First-principles data

1. amorphous InGaZnO4 of low density (5.53 g/cm³), O atom (neighbours Zn at 1.96 Å (which has 4 O), In at 2.10 Å (4 O), In at 2.28 Å (5 O), In at 2.33 Å (5 O); 2.72 Å from the defect) at an O vacancy (charge +1; the missing O was bonded to 4 In; nearest metals In at 2.2 Å, In at 2.3 Å, In at 2.5 Å, In at 2.5 Å and Ga at 3.5 Å): HSE06 on r2SCAN geometries (remark: a learned potential made the glass; this form is never the stable one in HSE06) spin-up minus spin-down s-electron count in the atomic PAW sphere 0.007 electrons, p component of the local spin magnetization in the PAW sphere 0.048 electrons